First-principles data

Crystal, Symmetry, Functional, HSE06 hole complexity factor, HSE06 hole effective mass along the lightest direction [m0], Maximum effective mass of holes over all directions with the HSE06 hybrid functional [m0], Smallest HSE06-calculated vertical energy distance from the hole band to the next band near the VB edge [eV], Assured hole Fermi surface complexity factor (HSE06), Assured hole density-of-states effective mass (HSE06) [m0]
AgAsO2, #5, HSE06, 2.0, 1.13, 6.59, 0.64, 2.0, 2.72
Li2CdTiO4, I-42m, HSE06, 3.5, 1.72, 7.66, 0.49, 3.5, 5.38
Cd3CaO4, #65, HSE06, 5.0, 0.45, 1.46, 0.10, 2.1, 1.34
RbSb5S8, #8, HSE06, 4.2, 0.71, 7.54, 0.11, 2.9, 2.24
Ga4ZnAs4S, #160, HSE06, 1.6, 0.23, 15.48, 0.17, 1.6, 0.46
Zn2GeS4, #121, HSE06, 1.9, 1.04, 1.16, 0.04, 1.7, 1.54
InCd2AgS4, #8, HSE06, 2.9, 0.33, 13.88, 0.16, 2.6, 1.57
Sn2KRbO3, #166, HSE06, 1.0, 0.21, 0.37, 2.69, 1.0, 0.24
In5TlS8, #8, HSE06, 3.5, 0.76, 3.98, 0.04, 3.0, 2.53
K2CuVS4, Fddd, HSE06, 3.9, 0.78, 11.38, 0.00, 3.9, 4.36
NaYS2, R-3m, HSE06, 1.1, 0.96, 2.16, 0.05, 1.1, 1.26